First-principles data

formula & symmetry & case & theory & remark & result \\
\hline
α-quartz SiO2 & P3221 & Cu on Si's site & DFT-r2SCAN & the spin is unsure & no. of unpaired electrons for defect charge +1 4; no. of unpaired electrons for defect charge 0 3; no. of unpaired electrons for defect charge -1 2; no. of unpaired electrons for defect charge -2 1; local magnetic moment on the Cu atom in charge state +1, within its PAW sphere 1.07 Bohr magnetons; local magnetic moment on the Cu atom in charge state 0, within its PAW sphere 1.11 Bohr magnetons \\
(0001) surface of β-Si$_3$N$_4$ with 6.0 NH$_2$ nm⁻² and 6.0 NH nm⁻² & - & etch step (*N)SiF3 + H2O(g) → *NH + SiF3(OH)(g) (H2O breaking the last Si-N back bond; once the site has reacted with 2 HF; the site also has a dative bond), surface area of 1.50 nm² per cell & ωB97M-V//r2SCAN+rVV10 & not checked against measurements; the reference surface relaxed to a lower form & reactant adsorption energy before reaction (negative means binding) -0.53 eV; ΔE (separated reactants → separated products) -0.17 eV; reaction energy with products still adsorbed, relative to the separated reactants -0.99 eV; energy to desorb the gaseous product 0.82 eV \\
I–Xe pair (neutral atoms, isolated) & - & lowest-energy state found, with respect to the isolated atoms & scalar-relativistic ωB97M-V & not checked against measurements & V(r = 0.35 Å) 10206.3 eV; V(r = 0.4 Å) 7148.7 eV; V(r = 0.45 Å) 5133.0 eV; V(r = 0.5 Å) 3785.9 eV; V(r = 0.6 Å) 2108.8 eV; V(r = 0.7 Å) 1272.2 eV \\
Ir & Fm-3m & free-standing 0.27 nm thick (110) film, 2 atomic layers & PBEsol on rescaled r2SCAN geometries & - & Fermi-level DOS per atom 1.00 states/(eV atom) \\
Mg2Ir5GaB2 & P4/mbm & r2SCAN structure & r2SCAN + Boltzmann transport with a constant mean free path & this method missed its lab check & Hall carrier density at 295 K from the absolute value of the average Hall coefficient 1.87 ×10²² cm⁻³; Hall mobility at 295 K normalized to a 1 nm mean free path 2.04 cm² V⁻¹ s⁻¹ \\
methyl-terminated OSG (SiCOH) with Me/Si ≈ 0.33 (Si$_{30}$C$_{10}$O$_{55}$H$_{30}$ cell) & - & one Cl2 molecule, bottleneck geometry for a single cell: centre to nearest atom of the empty glass 1.67 Å, shortest guest–glass separation Cl···H 2.56 Å & rev-vdW-DF2 on r2SCAN+rVV10 geometries & not checked against measurements; the glass is a bond-switching model; the top is approximate, as no saddle converged & permeation activation energy E$_P$ (maximum along the most favorable pathway through the glass, measured from the free gas) -0.02 eV; diffusion barrier (highest point on the lowest-barrier path through the glass, relative to the lowest-energy site) 0.45 eV \\
gaseous AlF3(OMe2)⁻ & - & doublet, in loosely held pieces, anion of: (dimethyl ether)trifluoroaluminium & ωB97X-D3(BJ) & the ion is at best metastable & net atomic charge of aluminum in the Hirshfeld scheme 0.18 e; Hirshfeld atomic charge of each F -0.37 e; unpaired spin population on aluminum from Hirshfeld analysis 0.85; Hirshfeld spin on each F 0.05 \\
w-AlN:In with In at 16.7% of cation sites & - & film orientation (0001), 0% biaxial strain, Al$_{40}$In$_8$N$_{48}$ simulation cell, one quasi-random structure & r2SCAN+rVV10 & - & crystal density 4.156 g cm⁻³; effective polar optical phonon frequency in the plane normal to c 631 cm⁻¹; effective polar phonon frequency along the c axis 583 cm⁻¹ \\